LaIr2 on Si(001) by r2SCAN -> interface energy 0.02 J/m²
amorphous SiO₂/largely crystalline HfO₂ with an oxide layer whose cations are 75% Ba and 25% Ge by r2SCAN (remark: a learned potential made the glass) -> threshold shift -1.152 V, added thickness 3.012 Å, energy per cation from its crystalline oxide -1.242 eV
La0.5Bi0.5ScO3/KTa0.25Sb0.75O3 on La0.5Bi0.5ScO3(001) by a dielectric-dependent hybrid + SOC -> hole barrier from the first layer into the second 1.307 eV, calculated first layer's gap 3.841 eV, calculated second layer's gap 2.615 eV
Li₃PO₄(010) covered by Rh(111) by r²SCAN+rVV10 with HSE06 band edges -> electron barrier 4.46 eV
Ba₀.₅Pb₀.₅Zr₀.₂₅Ti₀.₇₅O₃/K₀.₅Ag₀.₅SbO₃ grown on SrTiO₃(001) by a dielectric-dependent hybrid + SOC -> hole barrier from the first layer into the second 0.352 eV, calculated first layer's gap 2.550 eV, calculated second layer's gap 1.165 eV
amorphous In0.7La0.3O1.5 on 4H-SiC by dielectric-dependent PBE0 (remark: a learned potential made the glass) -> calculated insulator gap 3.323 eV
orthorhombic YCuS₂(100) on a tetragonal HgCdTe₂(001) [zincblende (100)] substrate by r²SCAN+rVV10 -> work of separation 0.27 J/m², shortest distance across 2.85 Å, interface dipole -0.06 eV
Co(0001) on Al-ended V2AlC(0001) (211 MAX structure) by r²SCAN+rVV10 -> spacing 2.10 Å
C2/c LuNbO4(010) on P63/mmc SrIn2P2(0001) by r²SCAN+rVV10 -> work of separation 0.76 J/m², shortest distance across 2.25 Å, interface dipole -0.05 eV
interstitial F at the TiSi(001)/Si(111) interface, 1.95×10¹⁴ atoms/cm² by r2SCAN (remark: another sort of site lies lower; the contact is strongly strained; an idealized interface; this method failed its lab check) -> segregation energy (from the interior of Si) -0.93 eV, segregation energy (from the interior of TiSi) -1.16 eV, partition energy (inside TiSi less inside Si) 0.23 eV
crystalline Hf–a-HfO₂ interface, interfacial oxygen 7 nm⁻² by r2SCAN (remark: a learned potential made the glass; this method failed its lab check) -> effective work function 3.540 eV
cubic HoHg(110) on a monoclinic SrBi₂O₄(100) substrate by r²SCAN+rVV10 -> shortest distance across 2.02 Å, interface dipole 1.96 eV
PtSn in contact with SiGe(001) by r²SCAN with HSE06 band edges (remark: this method failed its lab check) -> electron barrier 0.93 eV, hole barrier 0.11 eV
cubic IrAs₃(100)/cubic ZnGa₂O₄(100) heterojunction by r²SCAN+rVV10 with HSE06 band edges -> valence offset (film less substrate) 3.86 eV, conduction offset (film less substrate) 0.17 eV
monoclinic SnNb₂O₆(100) with a cubic Ti₃AlN(111) overlayer by r²SCAN+rVV10 with HSE06 band edges (remark: this method failed a lab check: a barrier's change between two metals on one substrate) -> electron barrier 0.46 eV, hole barrier 2.03 eV
BaTi0.75Ge0.25O3/BiGaO3 on BaTi0.75Ge0.25O3(001) by a dielectric-dependent hybrid + SOC (remark: this method failed a lab check: barrier for electrons) -> electron barrier from the first layer into the second 0.703 eV